Computed values

amorphous SiO2 surface bearing 4.1 OH groups per nm², inhibitor layer of chlorotrimethylsilane (bound by SiMe3Cl + H* → SiC3H9* + HCl), 1.45 nm² cell by optB88-vdW//r²SCAN+rVV10 (remark: r2SCAN+rVV10 missed its lab check on layers' densities and losses; one patch of a glass that a learned potential made; the slab has a lower form; this layer may not form) => saturation packing density, limited by available sites or by a loss of over 0.5 eV in energy gain relative to the first molecule 2.8 molecules per nm²